First-principles data

Compound; Space group; Theory; Formation energy from the elements [eV/atom]
MgZnP; C2/m; PET-OMat-S (machine-learned potential); -0.34